Calculated properties

r2SCAN+U run on Ce1 O4 Tm2 (space group I4/mmm, no. 139) (remark: 4f moments left out; the magnetic order is undecided) finished: magnetic moment per atom = 0.20 Bohr magnetons per atom
r²SCAN run on Co1 Zn2 (space group I4/mmm, no. 139) finished: magnetic moment per atom = 0.00 Bohr magnetons per atom